Computed values

Calculations on the reaction Mo(CO)6 → Mo(CO)5* + CO at a full inhibitor layer of pivalic acid (bound by tBuCOOH + OH* → C5H9O2* + H2O; 3.6 per nm²) on amorphous Al2O3 with 7.2 OH per nm² (1.11 nm² cell, gas at 10 Pa) with transition-state theory on rev-vdW-DF2//r2SCAN+rVV10 (remark: not checked against measurements; from a constrained structure, not a true saddle; one patch of a glass that a learned potential made; the slab has a lower form; with estimated vibrations) yield a log k (base 10, k in s⁻¹) for the surface reaction from the adsorbed state at 250 °C of -47.2.
Calculations on the Si₂Cl₆–NiSi(010) adsorption system (nickel/silicon surface termination, Miller indices in the b < a < c setting) with rev-vdW-DF2 (remark: this method missed its lab check) yield an adsorption energy (negative values indicate binding) of -0.54 eV and a formation energy (gas-phase references: HCl, SiH₄, H₂) of -5.29 eV.
With ωB97M-V//ωB97X-D3(BJ), we obtain for the ionizing electron–Mo(CO)₅(PH₃) collision in the gas phase that yields the Mo(CO)₄(PH₃) cation, a neutral CO fragment and 2 free electrons (remark: not checked against measurements; far from the other functionals) a thermochemical threshold at 0 K of 8.93 eV.
With transition-state theory on ωB97M-V//r2SCAN+rVV10, we obtain for the etch step CF3I(g) → CF3 (on 1 Hf and 1 O) + I (on 1 Hf) (CF3I breaking its C-I bond) on adsorbate-free amorphous HfO₂ (1.19 nm² cell) (remark: not checked against measurements; one patch of a glass that a learned potential made) a log10(rate/s⁻¹) per free site, from the gas at 1 Torr and 250 °C of -10.9, a log10(rate/s⁻¹) per free site, from the gas at 1 Torr and 600 °C of -5.9, a log10 k (k in s⁻¹) at 25 °C, starting from the adsorbed state of -23.1, a log10 k (k in s⁻¹) at 250 °C, starting from the adsorbed state of -7.9 and a log10 k (k in s⁻¹) at 600 °C, starting from the adsorbed state of 0.3.
With r²SCAN, we obtain for an O atom (bonded to 3 Ga at 1.89 to 1.98 Å) in amorphous multicomponent oxide with In, Ga and Zn cations in a mole ratio of 1:2:1 (defect-free, quenched sample 3) (remark: such values missed their lab check; a learned potential made the glass) a ¹⁷O quadrupole coupling constant (C_Q) of 4.47 MHz and an electric field gradient asymmetry parameter of 0.34.
Calculations on a Ga atom (bonded to 4 O; 3.30 Å from the defect) (the higher in coupling of 2 such) at an O vacancy (charge +2; the missing O was bonded to 4 Ga; nearest metals Ga at 2.1 Å, Ga at 2.1 Å, Ga at 2.1 Å, Ga at 2.2 Å and Ga at 3.3 Å) in amorphous indium-gallium oxide (1:2 In:Ga) with r²SCAN (remark: such values missed their lab check; a learned potential made the glass; the sign means little, as η is near 1) yield a ⁷¹Ga NMR quadrupolar coupling parameter C_Q of 8.2 MHz and an electric field gradient asymmetry parameter of 0.90.
With PBE0-D3(BJ)//ωB97X-D3(BJ), we obtain for electron-impact ion-pair formation from gas-phase AlH(NH₂)₂ yielding AlH(NH₂)⁺ and NH₂⁻ (remark: not checked against measurements) a thermochemical threshold at 0 K of 10.80 eV.
With r2SCAN on HSE06 geometries, we obtain for a N interstitial defect in α-quartz silicon dioxide (space group P3₂21) (charge -2, spin 1/2, about C1 symmetry, nucleus: Si with 4 O at 1.68 to 1.76 Å and 1 N at 1.73 Å, 1.73 Å from the atom with the most spin) (remark: this charge is never the stable one; the isotropic part lacks core polarization) a ²⁹Si isotropic hyperfine coupling constant of 32.0 MHz and a ²⁹Si anisotropic HFCC A_aniso (A∥ = A_iso + 2A_aniso) of -3.48 MHz.